DFT results

We ran GGA-PBEsol on neutral Bi_{Mg} (4-fold site) in Mg4PdBi in No. 15 (24 atoms per supercell) and found that its mean density of states in a window of roughly ±0.4 eV centred on EF is 0.341 states/eV per atom. We ran r²SCAN on Hf2Zr3CrN6 in P-3m1 and found that its length of lattice vector a is 3.193 Å and its unit-cell edge length c is 15.45 Å. We ran r2SCAN+D3(BJ) on Si_{N} (6-fold site) in wurtsalt ZnZrN2 (1-in-18 replacement) and found that its theoretical HOMO-LUMO energy gap ΔEHL is 0.537 eV. When a (100)-oriented Ta2NbWRu2 surface in No. 65 (6.7 Å thin film) is calculated with HSE (remark: doubtful: it includes the strain energy of another functional's geometry), the surface energy σ is 2.90 J m-2. We ran r2SCAN+rVV10 on Ge substituting for Ga in beta-GaS in P63/mmc (1 in 16) (remark: doubtful) and found that its substitutional energy is 2.20 eV. We ran GGA-PBEsol on Cr substituting for Fe in EuFe4Sb12 in Im-3 (1 in 8) (remark: not the ground state; doubtful: the cells may be in different spin or electronic states, so their differences needn't come from the stated change) and found that its substitutional energy is 0.62 eV. We ran HSE on lithium niobite in No. 194 and found that its theoretical largest gap near EF is 2.676 eV and its theoretical HOMO-LUMO energy gap ΔEHL is 2.450 eV. When the (110) surface of WRu2Zn in Fm-3m (6.4 Å film) is calculated with GGA-PBEsol (remark: doubtful), the mean density of states in a window of roughly ±0.2 eV centred on EF is 0.890 states/eV per atom.